{"compound": "baddeleyite-type hafnium oxide", "system": "fluorine-lutetium pair (F_O–Lu_Hf), charge -1, spin 1/2, on the O site with 3 Hf at a mean 2.08 Å, about C1 symmetry, nucleus: Hf with 7 O at 2.07 to 2.25 Å, 3.2 Å from the atom with the most spin", "method": "HSE06", "remark": "hardly checked against measurements for such a metal; the orbital term is left out, and may be large; the isotropic part lacks core polarization", "¹⁷⁷Hf Fermi contact hyperfine interaction [MHz]": -18.8, "¹⁷⁷Hf anisotropic hyperfine parameter b (A∥ = a + 2b) [MHz]": 5.97}